vacant O site in amorphous In–Ga–Zn oxide (In:Ga:Zn = 1:3:6) (realization no. 8 of the 154-atom cell) was studied in HSE06 + transition-state theory with r2SCAN prefactors (remark: a learned potential made the glass; not checked against measurements), where its lg(D / cm² s⁻¹) at 100 °C for q = +2 equals -16.4, its lg(D / cm² s⁻¹) at 200 °C for q = +2 equals -13.3, its lg(D / cm² s⁻¹) at 300 °C for q = +2 equals -11.2 and its lg(D / cm² s⁻¹) at 400 °C for q = +2 equals -9.8.
Within HISS + transition-state theory with r2SCAN prefactors, hydrogen interstitial (H_i) in a-InGaZnO$_{4}$ quenched at a rate of 3 K/ps (realization no. 2 of the 168-atom cell) (remark: a learned potential made the glass; the activation energy is too high, to judge by measurements; the highest saddle's energy is only estimated) is found to have a lg(D / cm² s⁻¹) at 100 °C for q = +1 of -20.4, a lg(D / cm² s⁻¹) at 200 °C for q = +1 of -16.3, a lg(D / cm² s⁻¹) at 300 °C for q = +1 of -13.6 and a lg(D / cm² s⁻¹) at 400 °C for q = +1 of -11.7.
Within HISS + transition-state theory with r2SCAN prefactors, a-In-Ga-O (In:Ga = 1:5) containing an H_i defect (realization no. 6 of the 180-atom cell) (remark: a learned potential made the glass; the activation energy is too high, to judge by measurements) is found to have a lg(D / cm² s⁻¹) at 100 °C for q = +1 of -22.0, a lg(D / cm² s⁻¹) at 200 °C for q = +1 of -17.5, a lg(D / cm² s⁻¹) at 300 °C for q = +1 of -14.6 and a lg(D / cm² s⁻¹) at 400 °C for q = +1 of -12.6.
V_O in amorphous Ga-Zn-O (Ga:Zn = 1:5 at. ratio) (realization no. 3 of the 150-atom cell) was studied in HSE06 + transition-state theory with r2SCAN prefactors (remark: a learned potential made the glass; not checked against measurements), where its lg(D / cm² s⁻¹) at 100 °C for q = +2 equals -26.0, its lg(D / cm² s⁻¹) at 200 °C for q = +2 equals -20.9, its lg(D / cm² s⁻¹) at 300 °C for q = +2 equals -17.6 and its lg(D / cm² s⁻¹) at 400 °C for q = +2 equals -15.3.
Within HSE06 (relaxed in HSE06) + transition-state theory with r2SCAN prefactors, interstitial hydrogen in amorphous indium gallium zinc oxide (In:Ga:Zn = 10:1:1) (realization no. 2 of the 177-atom cell) (remark: a learned potential made the glass; the activation energy is too high, to judge by measurements) is found to have a lg(D / cm² s⁻¹) at 100 °C for q = +1 of -21.6, a lg(D / cm² s⁻¹) at 200 °C for q = +1 of -16.9, a lg(D / cm² s⁻¹) at 300 °C for q = +1 of -13.9 and a lg(D / cm² s⁻¹) at 400 °C for q = +1 of -11.8.
Within r2SCAN + transition-state theory, a-Ga-Zn-O (Ga:Zn = 5:1) containing an H_i defect (realization no. 2 of the 174-atom cell) (remark: a learned potential made the glass; the activation energy is too high, to judge by measurements) is found to have a lg(D / cm² s⁻¹) at 100 °C for q = +1 of -14.2, a lg(D / cm² s⁻¹) at 200 °C for q = +1 of -11.7, a lg(D / cm² s⁻¹) at 300 °C for q = +1 of -10.1 and a lg(D / cm² s⁻¹) at 400 °C for q = +1 of -9.0.
Within HSE06 (relaxed in HSE06) + transition-state theory with r2SCAN prefactors, vacant O site in amorphous In–Ga–Zn oxide (In:Ga:Zn = 4:2:3) (realization no. 1 of the 168-atom cell) (remark: a learned potential made the glass; not checked against measurements) is found to have a lg(D / cm² s⁻¹) at 100 °C for q = +2 of -21.4, a lg(D / cm² s⁻¹) at 200 °C for q = +2 of -16.9, a lg(D / cm² s⁻¹) at 300 °C for q = +2 of -14.1 and a lg(D / cm² s⁻¹) at 400 °C for q = +2 of -12.1.
Within HISS + transition-state theory with r2SCAN prefactors, interstitial hydrogen in amorphous indium gallium zinc oxide (In:Ga:Zn = 1:3:2) (realization no. 2 of the 168-atom cell) (remark: a learned potential made the glass; the activation energy is too high, to judge by measurements) is found to have a log10 D (cm²/s) at 100 °C, E$_{F}$ at the CBM, with trapping in charge state -1 of -19.6, a log10 D (cm²/s) at 200 °C, E$_{F}$ at the CBM, with trapping in charge state -1 of -15.6, a log10 D (cm²/s) at 300 °C, E$_{F}$ at the CBM, with trapping in charge state -1 of -13.0 and a log10 D (cm²/s) at 400 °C, E$_{F}$ at the CBM, with trapping in charge state -1 of -11.2.
Within HSE06 + transition-state theory with r2SCAN prefactors, V_O in amorphous Ga-Zn-O (Ga:Zn = 1:1 at. ratio) (realization no. 6 of the 162-atom cell) (remark: a learned potential made the glass; not checked against measurements) is found to have a lg(D / cm² s⁻¹) at 100 °C for q = +2 of -23.8, a lg(D / cm² s⁻¹) at 200 °C for q = +2 of -19.2, a lg(D / cm² s⁻¹) at 300 °C for q = +2 of -16.3 and a lg(D / cm² s⁻¹) at 400 °C for q = +2 of -14.3.
V_O in amorphous In-Ga-O (In:Ga = 3:1 at. ratio) (sample-averaged) was studied in r2SCAN + transition-state theory (remark: a learned potential made the glass; not checked against measurements), where its log10 D (cm²/s) at 100 °C, E$_{F}$ at the CBM, with trapping in charge state 0 equals -20.1, its log10 D (cm²/s) at 200 °C, E$_{F}$ at the CBM, with trapping in charge state 0 equals -16.1, its log10 D (cm²/s) at 300 °C, E$_{F}$ at the CBM, with trapping in charge state 0 equals -13.5 and its log10 D (cm²/s) at 400 °C, E$_{F}$ at the CBM, with trapping in charge state 0 equals -11.7.
Within DD-PBE0 + transition-state theory with r2SCAN prefactors, vacant O site in amorphous In–Ga–Zn oxide (In:Ga:Zn = 2:1:2) (sample-averaged) (remark: a learned potential made the glass; not checked against measurements) is found to have a lg(D / cm² s⁻¹) at 100 °C for q = +2 of -20.8, a lg(D / cm² s⁻¹) at 200 °C for q = +2 of -16.8, a lg(D / cm² s⁻¹) at 300 °C for q = +2 of -14.1 and a lg(D / cm² s⁻¹) at 400 °C for q = +2 of -12.3.
V_O defect in amorphous Ga$_{2}$O$_{3}$ (sample-averaged) was studied in r2SCAN + transition-state theory (remark: a learned potential made the glass; not checked against measurements), where its log10 D (cm²/s) at 100 °C, E$_{F}$ at the CBM, with trapping in charge state 0 equals -26.6, its log10 D (cm²/s) at 200 °C, E$_{F}$ at the CBM, with trapping in charge state 0 equals -21.2, its log10 D (cm²/s) at 300 °C, E$_{F}$ at the CBM, with trapping in charge state 0 equals -17.7 and its log10 D (cm²/s) at 400 °C, E$_{F}$ at the CBM, with trapping in charge state 0 equals -15.2.
Within HISS + transition-state theory with r2SCAN prefactors, interstitial H in amorphous In-Zn oxide (In:Zn = 1:1) (162-atom sample no. 4) (remark: a learned potential made the glass; the activation energy is too high, to judge by measurements; the highest saddle's energy is only estimated; corrected for the glass's own relaxation) is found to have a lg(D / cm² s⁻¹) at 100 °C for q = +1 of -20.0, a lg(D / cm² s⁻¹) at 200 °C for q = +1 of -16.2, a lg(D / cm² s⁻¹) at 300 °C for q = +1 of -13.7 and a lg(D / cm² s⁻¹) at 400 °C for q = +1 of -11.9.
a-In-Zn-O (In:Zn = 2:1) containing an H_i defect (realization no. 8 of the 168-atom cell) was studied in DD-PBE0 + transition-state theory with r2SCAN prefactors (remark: a learned potential made the glass; the activation energy is too high, to judge by measurements; corrected for the glass's own relaxation), where its lg(D / cm² s⁻¹) at 100 °C for q = +1 equals -17.9, its lg(D / cm² s⁻¹) at 200 °C for q = +1 equals -14.3, its lg(D / cm² s⁻¹) at 300 °C for q = +1 equals -11.9 and its lg(D / cm² s⁻¹) at 400 °C for q = +1 equals -10.3.
Within r2SCAN + transition-state theory, V_O in amorphous In-Ga-O (In:Ga = 1:2 at. ratio) (realization no. 4 of the 180-atom cell) (remark: a learned potential made the glass; not checked against measurements; corrected for the glass's own relaxation) is found to have a lg(D / cm² s⁻¹) at 100 °C for q = +2 of -16.4, a lg(D / cm² s⁻¹) at 200 °C for q = +2 of -13.4, a lg(D / cm² s⁻¹) at 300 °C for q = +2 of -11.5 and a lg(D / cm² s⁻¹) at 400 °C for q = +2 of -10.1.
Within r2SCAN + transition-state theory, interstitial hydrogen in amorphous indium gallium zinc oxide (In:Ga:Zn = 2:2:1) (realization no. 2 of the 168-atom cell) (remark: a learned potential made the glass; the activation energy is too high, to judge by measurements) is found to have a lg(D / cm² s⁻¹) at 100 °C for q = +1 of -18.3, a lg(D / cm² s⁻¹) at 200 °C for q = +1 of -14.7, a lg(D / cm² s⁻¹) at 300 °C for q = +1 of -12.4 and a lg(D / cm² s⁻¹) at 400 °C for q = +1 of -10.7.
Within HSE06 + transition-state theory with r2SCAN prefactors, interstitial hydrogen in amorphous indium gallium zinc oxide (In:Ga:Zn = 2:1:3) (realization no. 2 of the 162-atom cell) (remark: a learned potential made the glass; the activation energy is too high, to judge by measurements) is found to have a lg(D / cm² s⁻¹) at 100 °C for q = +1 of -16.5, a lg(D / cm² s⁻¹) at 200 °C for q = +1 of -13.2, a lg(D / cm² s⁻¹) at 300 °C for q = +1 of -11.1 and a lg(D / cm² s⁻¹) at 400 °C for q = +1 of -9.7.
Within DD-PBE0 + transition-state theory with r2SCAN prefactors, an O vacancy in amorphous In-Ga-Zn oxide (In:Ga:Zn = 3:1:1) (168-atom sample no. 3) (remark: a learned potential made the glass; not checked against measurements; the highest saddle's energy is only estimated) is found to have a lg(D / cm² s⁻¹) at 100 °C for q = +2 of -19.9, a lg(D / cm² s⁻¹) at 200 °C for q = +2 of -15.8, a lg(D / cm² s⁻¹) at 300 °C for q = +2 of -13.2 and a lg(D / cm² s⁻¹) at 400 °C for q = +2 of -11.5.
interstitial H in amorphous In-Ga-Zn oxide (In:Ga:Zn = 4:1:1) (mean over samples) was studied in DD-PBE0 + transition-state theory with r2SCAN prefactors (remark: a learned potential made the glass; the activation energy is too high, to judge by measurements), where its lg(D / cm² s⁻¹) at 100 °C for q = +1 equals -19.6, its lg(D / cm² s⁻¹) at 200 °C for q = +1 equals -15.8, its lg(D / cm² s⁻¹) at 300 °C for q = +1 equals -13.2 and its lg(D / cm² s⁻¹) at 400 °C for q = +1 equals -11.4.
Within HISS + transition-state theory with r2SCAN prefactors, V_O in amorphous Ga-Zn-O (Ga:Zn = 1:2 at. ratio) (realization no. 5 of the 156-atom cell) (remark: a learned potential made the glass; not checked against measurements) is found to have a lg(D / cm² s⁻¹) at 100 °C for q = +2 of -23.0, a lg(D / cm² s⁻¹) at 200 °C for q = +2 of -18.0, a lg(D / cm² s⁻¹) at 300 °C for q = +2 of -14.8 and a lg(D / cm² s⁻¹) at 400 °C for q = +2 of -12.5.
Within HISS + transition-state theory with r2SCAN prefactors, interstitial hydrogen in amorphous indium gallium zinc oxide (In:Ga:Zn = 2:1:1) (realization no. 3 of the 171-atom cell) (remark: a learned potential made the glass; the activation energy is too high, to judge by measurements; the highest saddle's energy is only estimated) is found to have a lg(D / cm² s⁻¹) at 100 °C for q = +1 of -21.8, a lg(D / cm² s⁻¹) at 200 °C for q = +1 of -17.1, a lg(D / cm² s⁻¹) at 300 °C for q = +1 of -14.1 and a lg(D / cm² s⁻¹) at 400 °C for q = +1 of -12.0.
interstitial H in amorphous In-Zn oxide (In:Zn = 5:1) (174-atom sample no. 2) was studied in HSE06 (relaxed in HSE06) + transition-state theory with r2SCAN prefactors (remark: a learned potential made the glass; the activation energy is too high, to judge by measurements), where its lg(D / cm² s⁻¹) at 100 °C for q = +1 equals -15.5, its lg(D / cm² s⁻¹) at 200 °C for q = +1 equals -12.5, its lg(D / cm² s⁻¹) at 300 °C for q = +1 equals -10.6 and its lg(D / cm² s⁻¹) at 400 °C for q = +1 equals -9.2.
Within r2SCAN + transition-state theory, interstitial H in amorphous In-Ga-Zn oxide (In:Ga:Zn = 3:1:2) (168-atom sample no. 4) (remark: a learned potential made the glass; the activation energy is too high, to judge by measurements) is found to have a lg(D / cm² s⁻¹) at 100 °C for q = +1 of -16.4, a lg(D / cm² s⁻¹) at 200 °C for q = +1 of -13.2, a lg(D / cm² s⁻¹) at 300 °C for q = +1 of -11.2 and a lg(D / cm² s⁻¹) at 400 °C for q = +1 of -9.8.
an O vacancy in amorphous In-Ga-Zn oxide (In:Ga:Zn = 1:2:1) (171-atom sample no. 5) was studied in HSE06 + transition-state theory with r2SCAN prefactors (remark: a learned potential made the glass; not checked against measurements; corrected for the glass's own relaxation), where its lg(D / cm² s⁻¹) at 100 °C for q = +2 equals -22.4, its lg(D / cm² s⁻¹) at 200 °C for q = +2 equals -17.9, its lg(D / cm² s⁻¹) at 300 °C for q = +2 equals -15.0 and its lg(D / cm² s⁻¹) at 400 °C for q = +2 equals -12.9.
interstitial H in amorphous In-Ga oxide (In:Ga = 1:1) (180-atom sample no. 4) was studied in DD-PBE0 + transition-state theory with r2SCAN prefactors (remark: a learned potential made the glass; the activation energy is too high, to judge by measurements), where its lg(D / cm² s⁻¹) at 100 °C for q = +1 equals -19.0, its lg(D / cm² s⁻¹) at 200 °C for q = +1 equals -15.2, its lg(D / cm² s⁻¹) at 300 °C for q = +1 equals -12.7 and its lg(D / cm² s⁻¹) at 400 °C for q = +1 equals -11.0.
V_O in amorphous Ga-Zn-O (Ga:Zn = 2:1 at. ratio) (sample-averaged) was studied in HSE06 (relaxed in HSE06) + transition-state theory with r2SCAN prefactors (remark: a learned potential made the glass; not checked against measurements), where its lg(D / cm² s⁻¹) at 100 °C for q = +2 equals -22.6, its lg(D / cm² s⁻¹) at 200 °C for q = +2 equals -18.1, its lg(D / cm² s⁻¹) at 300 °C for q = +2 equals -15.2 and its lg(D / cm² s⁻¹) at 400 °C for q = +2 equals -13.1.
Within DD-PBE0 + transition-state theory with r2SCAN prefactors, vacant O site in amorphous In–Ga–Zn oxide (In:Ga:Zn = 1:1:2) (realization no. 1 of the 162-atom cell) (remark: a learned potential made the glass; not checked against measurements; corrected for the glass's own relaxation) is found to have a log10 D (cm²/s) at 100 °C, E$_{F}$ at the CBM, with trapping in charge state 0 of -31.0, a log10 D (cm²/s) at 200 °C, E$_{F}$ at the CBM, with trapping in charge state 0 of -24.4, a log10 D (cm²/s) at 300 °C, E$_{F}$ at the CBM, with trapping in charge state 0 of -20.1 and a log10 D (cm²/s) at 400 °C, E$_{F}$ at the CBM, with trapping in charge state 0 of -17.1.
Within HSE06 + transition-state theory with r2SCAN prefactors, a-In-Ga-O (In:Ga = 2:1) containing an H_i defect (sample-averaged) (remark: a learned potential made the glass; the activation energy is too high, to judge by measurements) is found to have a log10 D (cm²/s) at 100 °C, E$_{F}$ at the CBM, with trapping in charge state -1 of -18.9, a log10 D (cm²/s) at 200 °C, E$_{F}$ at the CBM, with trapping in charge state -1 of -15.2, a log10 D (cm²/s) at 300 °C, E$_{F}$ at the CBM, with trapping in charge state -1 of -12.8 and a log10 D (cm²/s) at 400 °C, E$_{F}$ at the CBM, with trapping in charge state -1 of -11.1.
interstitial hydrogen in amorphous indium gallium zinc oxide (In:Ga:Zn = 5:1:3) (sample-averaged) was studied in HSE06 + transition-state theory with r2SCAN prefactors (remark: a learned potential made the glass; the activation energy is too high, to judge by measurements), where its log10 D (cm²/s) at 100 °C, E$_{F}$ at the CBM, with trapping in charge state -1 equals -19.8, its log10 D (cm²/s) at 200 °C, E$_{F}$ at the CBM, with trapping in charge state -1 equals -15.8, its log10 D (cm²/s) at 300 °C, E$_{F}$ at the CBM, with trapping in charge state -1 equals -13.3 and its log10 D (cm²/s) at 400 °C, E$_{F}$ at the CBM, with trapping in charge state -1 equals -11.5.
Within r2SCAN + transition-state theory, interstitial H in amorphous In-Ga-Zn oxide (In:Ga:Zn = 1:4:1) (174-atom sample no. 5) (remark: a learned potential made the glass; the activation energy is too high, to judge by measurements) is found to have a lg(D / cm² s⁻¹) at 100 °C for q = +1 of -21.2, a lg(D / cm² s⁻¹) at 200 °C for q = +1 of -16.8, a lg(D / cm² s⁻¹) at 300 °C for q = +1 of -14.0 and a lg(D / cm² s⁻¹) at 400 °C for q = +1 of -12.0.